Computed values

Formula	System	Method	Remark	Shortest bond from adsorbate F to surface Ti [Å]
F2 adsorbate on the Ti-terminated face of bare TiN(111)	coverage 1.08 per nm², reacted: split into 2 × F (on Ti), 1 F-F bond opened	r2SCAN+rVV10	the slab's magnetism is unchecked; the slab's magnetism is probably much exaggerated	2.10